Computed values

We ran HSE06 hybrid DFT on a (0 1 0)-oriented surface of monazite-type LaAsO4 (P2_1/c, #14) (terminated by a half layer of O, with O beneath, from the bulk band edges) and found that its ionization energy is 8.39 eV.
When a (1 0 1)-oriented surface of tetragonal Pt3Sb (I4/mmm, #139) (Pt-terminated, with Pt and Pt beneath) is calculated with r2SCAN meta-GGA, the workfunction is 5.05 eV.